Compound; Symmetry; Functional; Elastic constant (C11) [GPa]; Elastic constant (C12) [GPa]; Elastic constant (C13) [GPa]; Elastic constant (C22) [GPa]; Elastic constant (C23) [GPa]; Elastic constant (C33) [GPa]
CaSb2F8; C2/m; r2SCAN+rVV10; 50.4; 13.0; 28.8; 95.0; 18.6; 43.7